Computed values

- tetragonal TiCoIr2 (space group P4/mmm, No. 123): r²SCAN largest on-site spin moment (sphere-integrated) 1.59 μ_B
- monoclinic Au5GeBi2 (space group Cm, No. 8): r²SCAN unscreened Drude plasma energy 4.36 eV, minimum unscreened plasma energy over polarizations 4.07 eV, position of the lowest plasmon resonance 10.94 eV, −ε1/ε2 at 633 nm 0.27, solar absorptance αs (opaque) 32 %, T_vis of a 10 nm film 15 %
- LiLa3SiS7 (space group P63): r²SCAN mh (∥ ab) 2.7 m_0, hole eff. mass (c direction) 0.36 m_0
- triclinic Ba13In2 (space group P-1, No. 2): r²SCAN largest on-site spin moment (sphere-integrated) 0.19 μ_B
- Tl2ZrBr5F (space group I4mm): r²SCAN+rVV10 m*_DOS (electrons) 1.8 m_0, Nc at 300 K 6e+19 per cm³, splitting between the lowest and second-lowest conduction bands 0.61 eV, hole effective mass 1.0 m_0, DOS effective mass m*_DOS (holes) 3.0 m_0, effective density of states at the valence band edge at 300 K 1.3e+20 per cm³
- trigonal Y2Pd4InAl (space group P-3m1, No. 164): r²SCAN Vzz at the Al nucleus 3.47 ×10²¹ V/m², (Vxx − Vyy)/Vzz at the Al site 0.00, Al quadrupolar coupling magnitude 12.3 MHz, highest-frequency Al NQR line 3.69 MHz
- tetragonal Tm5Ir3 (space group P4/ncc, No. 130): r²SCAN total DOS at the Fermi energy calculated with SOC 0.57 per eV per atom
- cuspidine (Ca4Si2O7F2): r²SCAN elastic stiffness C46 0.9 GPa
- monoclinic CrTa6C3S6 (space group C2/m, No. 12): HSE computed E_gap 0.0 eV
- orthorhombic K2FeO4 (space group Pnma, No. 62): r²SCAN+U bulk modulus 32 GPa
- monoclinic CaCrO(AsO4) (space group C2/c, No. 15): r²SCAN+U hydrostatic pressure coefficient of the energy gap 13.9 meV/GPa, computed bandgap volume deformation potential αV -1.59 eV, computed aV (lowest direct gap) -1.84 eV, normalized volume derivative of the magnetic moment, (V/M)(dM/dV) 0.14, B 115 GPa
- Ho2NiAs2 (space group P63/mmc): r²SCAN bulk modulus 105 GPa
- rhombohedral TbH2Br (space group R-3m, No. 166): r²SCAN+rVV10 shifted to the HSE06 gap (remark: 4f levels left out) computed onset energy in excess of the band gap Eg 0.30 eV, lowest photon energy with direct absorption coefficient α_dir ≥ 10 μm⁻¹ 2.73 eV, direct optical absorption coefficient α at λ = 589 nm 0.00 per μm, ideal solar cell efficiency η (thickness L = 0.5 μm, direct absorption) 7.7 %
- monoclinic RbKIn2Cl4 (space group P2/m, No. 10): r²SCAN+rVV10 shortest K–Cl distance 3.14 Å, shortest In–Cl distance 3.16 Å, shortest Rb–Cl distance 3.21 Å
- YNi3AuB (space group P6/mmm): r²SCAN electronic DOS at the Fermi energy 0.45 per eV per atom
- CaFeF4 (space group C2/c): r²SCAN+U number of electrons in occupied 3d states per Fe atom 6.1, occupied Fe 3d band center relative to the valence band maximum -3.38 eV, number of electrons in occupied 2p states per F atom 5.8, occupied F 2p band center relative to the valence band maximum -5.03 eV